Computed values

At the r²SCAN level, La2YSnSb [Pmc21] shows a ΔE_f of -1.1 eV per atom.
According to SCAN, Sn7SiC4 [P3m1] has a volume of 22 Å3/atom.
According to HSE06+D3, neon [P6_3/mmc] (remark: doubtful: two programs disagree under rVV10) has a density of 1.878 g/cm3, an average nearest-neighbor distance of 2.928 Å, a lattice parameter a of 2.928 Å, a c lattice constant of 4.807 Å and a Ne-site bond length averaged over the 12 nearest neighbours of 2.933 Å. In experiments on Ne (solid, Fm-3m), the density is 1442 kg/m³ (solid just below freezing point).
According to GGA-PBEsol, Nb2Co3 [I4/mmm] (on the lattice of Nb2Ru3) has a net magnetic moment μ of 0.3 μB/atom.
At the TM level, AgCu3 [P4/nmm] shows a theoretical VBM–CBM gap of 0.0 eV.
According to HSE, Ga7As6Sb [R3m] has a theoretical VBM–CBM gap of 0.4 eV.
At the HSE level, Sr4ZnCdSi4O2S12 [P-4] (+3% [100] uniaxial strain) shows a c lattice constant of 6.178 Å, a density of 3.121 g/cm3, an average nearest-neighbor distance of 2.183 Å, a shortest Si–neighbor distance in the first coordination shell of 1.673 Å, a longest Si–neighbour distance in the first coordination sphere of 1.675 Å and a mean transverse strain ε_trans of -0.806 %.
According to PET-OMat-S (machine-learned potential), NbPt7 [Fm-3m] has a G_Hill of 72.99 GPa, an E_VRH of 198.7 GPa, an elastic constant C11 of 305.7 GPa, an elastic constant C12 of 205.5 GPa, an elastic constant C44 of 93.92 GPa and a ν_VRH of 0.361.
According to sX-LDA, Sc2Se2S [R3m] has a theoretical E_g (direct) of 2.708 eV and a hole effective mass (harmonic mean over directions) of 0.785 m₀.
According to OFR2, Zr2Pb [I4/mcm] has a density of states within about 0.2 eV of the Fermi energy of 0.516 states/eV per atom.
According to r²SCAN, Pb9SnBi2 [P4/mmm] (on the lattice of In9SnBi2) has a theoretical VBM–CBM gap of 0.0 eV.
According to PET-OMat-S (machine-learned potential), KAlHf2O6 [Amm2] has a lowest zone-center optical phonon frequency (negative if imaginary) of 33.40 cm-1.
At the GGA-PBEsol level, Cd6Si2NF [Fm-3m] shows a volume of 19 Å3/atom.
At the r²SCAN level, C2H7N3S2 [P-1] shows a one-third of the trace of the high-frequency dielectric tensor of 3.848 and a zero-frequency electronic refractive index (directional average) of 1.962.
According to MACE-MPA-0 (machine-learned potential), Ta11Cr [Cmmm] (+0.8% biaxial strain parallel to (001)) has a volume of 18 Å3/atom.
At the r²SCAN level, Mg5MnS6 [C2/m] (remark: doubtful) shows an electron effective mass m* of 0.79 m₀.